First-principles data

phosphorus at the Σ27 (115)[1-10] symmetric tilt boundary in face-centered cubic copper, most stable site, one solute atom per 1.00 nm² | DFT (r2SCAN) | solute-to-nearest-Cu distance for the P solute 2.44 Å | Q_Bader(P solute) -0.55 e | phosphorus solute atomic volume from Voronoi analysis 11.3 Å^3